Simulation summary

A neutral O vacancy (5-fold site) in Ba2LuBiO6 (C2/m) (supercell size: 30 atoms, reference: pure elements) was studied in r2SCAN+rVV10, where its formation energy E_f equals 3.18 eV. Within MS-B86bl, a neutral Sb vacancy in Sc6ZnSb2 (P-62m) (27-atom cell, from the pure elements) (remark: doubtful: it includes the strain energy of another functional's geometry) is found to have a formation energy E_f of 3.77 eV. Neutral interstitial Si in Hf3Co2NiSi3 (P3m1) (supercell size: 36 atoms, reference: pure elements) was studied in PET-OMat-S (machine-learned potential), where its formation energy E_f equals -1.52 eV. Within DFT-LDA, a neutral Ti-on-W antisite defect in TiNbWAl (F-43m) (supercell size: 32 atoms, reference: pure elements) (remark: doubtful: it includes the strain energy of another functional's geometry) is found to have a formation energy E_f of 0.31 eV.